Computed values

With PBEsol, we obtain for the (010) surface plane of Pt2GeSi in Pmc21 (t_film = 18.1 Å) a DOS within ~0.2 eV of EF of 0.398 states/eV per atom.

With PBEsol, we obtain for the (111) surface plane of gamma′-TaCo3 (t_film = 10.4 Å) a DOS within ~0.2 eV of EF of 1.406 states/eV per atom.